Computed values

r2SCAN+rVV10 run on BaMnZnP [P4/nmm] finished: plasma frequency = 2.42 eV, rms Fermi velocity = 3.46 ×10⁵ m/s, resistivity times mean free path = 33.1 ×10⁻¹⁶ Ω m², lowest plasma frequency = 1.26 eV, highest plasma frequency = 2.82 eV, resistivity times mean free path along best axis = 26.1 ×10⁻¹⁶ Ω m²
HSE06 run on NaN2HO6 [C2/c] finished: theoretical least direct gap = 5.51 eV, theoretical band gap with spin-orbit coupling = 5.47 eV
r²SCAN run on intermetallic Y4Mg [I4/mmm] finished: absorption of a small sphere in water (400 to 700 nm) = 20 μm²/μm³, absorption of a small sphere in water (700 to 1350 nm) = 7.0 μm²/μm³
r²SCAN run on K3HgN5O11 [Pnma] finished: mean electron effective mass = 32.00 electron masses
r²SCAN run on NaLi2PdF8 (sodium lithium palladium fluoride) [P2/m] finished: magnetisation = 0.083 T
r2SCAN+rVV10 run on Rb2U2TiSe6 (rubidium uranium titanium selenide) [C2/m] finished: states at Fermi level with spin-orbit coupling = 0.24 per eV per atom
r²SCAN run on intermetallic Nb2W3 [I4/mmm] (remark: metallic, and in good metals electrons carry most of the heat) finished: bulk over shear modulus = 2.59, longitudinal sound speed = 5.14 km/s, transverse sound speed = 2.60 km/s, mean sound speed = 2.91 km/s, Debye temperature = 340 K, minimum lattice thermal conductivity = 0.88 W/(m K)
r²SCAN run on intermetallic La5YGa6 [Cmmm] finished: nearest neighbours (Y–Ga) = 3.13 Å, nearest neighbours (La–Ga) = 3.20 Å